α-cristobalite SiO2(101) surface with 4.9 single silanol groups per nm², C atom (in C7H11Ru; bonded to H, 2 C and Ru) of the adsorbed product of the step O-H* + Ru(EtCp)(dmpd) → O-Ru(dmpd)* + EtCpH (dmpd = 2,4-dimethylpentadienyl), 0.61 nm⁻² coverage by HSE06 ΔSCF on r2SCAN+rVV10 geometries (remark: not checked against measurements; the product may have lower forms) → core-level C 1s binding-energy shift (relative to C bonded to H, 2 C and Ru in gaseous Ru(EtCp)(dmpd), C-C 1.43 Å, C-Ru 2.22 Å) 0.90 eV